| Crystal | Symmetry | Theory | Remark | E_f [eV/atom] |
|---|---|---|---|---|
| Ta₂TiSi₂ | P4/mbm, tetragonal | HSE | doubtful: it includes the strain energy of another functional's geometry | -0.79 |
| LiLaS2 | P-3m1 | HSE | - | -1.91 |
| KAg2PO4 | I-42m | r²SCAN | - | -1.63 |
| Pb3ZnSe2Te2 | R-3m | PET-OMAD-S (machine-learned potential) | - | -0.37 |
| Al₂TaTi₃C₂ | P3m1, trigonal | vdW-DF-cx | - | -0.74 |
| SnAuNi₂ | I4/mmm, tetragonal | PET-OMat-S (machine-learned potential) | - | -0.11 |
| RhPdCaGe₂ | I4̄m2, tetragonal | LDA | - | -0.79 |
| TiZnF₆ | P1̄, triclinic | r²SCAN | doubtful: it includes the strain energy of another functional's geometry | -3.29 |
| Nb₂TiB₆ | R3̄m, rhombohedral | LDA | - | -0.93 |
| AuCu2Ag | Pmmm | GGA-PBEsol | - | 0.01 |
| Ga₃InSc₂N₆ | P3̄m1, trigonal | GAM | - | -0.13 |
| Ti₂BaP₂ | I4/mmm, tetragonal | LDA | - | -1.10 |
| Bi₂Li₅Rb | P3m1, trigonal | PET-OMat-S+D3(BJ) (machine-learned potential) | - | -0.46 |
| MoVC | P31m, trigonal | HSE | doubtful: it includes the strain energy of another functional's geometry | -0.43 |
| HgZn4STe4 | R3m | LDA | doubtful: it includes the strain energy of another functional's geometry | -0.36 |
| Mg₂AsPS₆ | R3, rhombohedral | rVV10 | - | -0.78 |